Simulation summary

TaN (tantalum nitride) (space group P$\bar{6}$m2), randomly distributed Cl_N substitutional defects, 11.8 per 100 lattice sites, or 24% of the N sites; GGA-PBEsol (remark: the lattice partly rebuilt itself on relaxing; a cell changed shape, which a film might not allow; not fully relaxed); minimum Cl–Cl nearest-neighbor distance: 2.61 Å; minimum Cl–N nearest-neighbor distance: 2.73 Å; minimum Cl–Ta nearest-neighbor distance: 2.29 Å; minimum N–N nearest-neighbor distance: 2.73 Å; minimum N–Ta nearest-neighbor distance: 2.03 Å; minimum Ta–Ta nearest-neighbor distance: 2.50 Å
WC (space group P-6m2), randomly placed Cl atoms on C sites, 11.8 per 100 lattice sites, or 24% of the C sites; GGA-PBEsol; minimum Cl–Cl nearest-neighbor distance: 2.70 Å; minimum Cl–C nearest-neighbor distance: 2.81 Å; minimum Cl–W nearest-neighbor distance: 2.25 Å; minimum C–C nearest-neighbor distance: 2.74 Å; minimum C–W nearest-neighbor distance: 2.03 Å; minimum W–W nearest-neighbor distance: 2.47 Å
Mo$_{2}$N (molybdenum nitride) (space group I4$_{1}$/amd), randomly distributed Cl_N substitutional defects, 6.2 per 100 lattice sites, or 19% of the N sites; GGA-PBEsol (remark: the perfect host distorts too; even the perfect host changes shape in PBEsol, so it may not keep this structure; a cell changed shape, which a film might not allow; not fully relaxed); minimum Cl–Cl nearest-neighbor distance: 2.61 Å; minimum Cl–N nearest-neighbor distance: 2.54 Å; minimum Cl–Mo nearest-neighbor distance: 2.25 Å; minimum N–N nearest-neighbor distance: 2.71 Å; minimum N–Mo nearest-neighbor distance: 1.97 Å; minimum Mo–Mo nearest-neighbor distance: 2.45 Å
HfN (space group Fm-3m), randomly placed Cl atoms on N sites, 2.9 per 100 lattice sites, or 6% of the N sites; GGA-PBEsol; minimum Cl–Cl nearest-neighbor distance: 2.88 Å; minimum Cl–N nearest-neighbor distance: 3.03 Å; minimum Cl–Hf nearest-neighbor distance: 2.38 Å; minimum N–N nearest-neighbor distance: 3.02 Å; minimum N–Hf nearest-neighbor distance: 2.06 Å; minimum Hf–Hf nearest-neighbor distance: 2.85 Å